DFT results

We ran PBE+D3(BJ) on trigonal Al4Te2SeS (P3m1) (at 4 gigapascals) and found that its volumetric change is -9.458 %.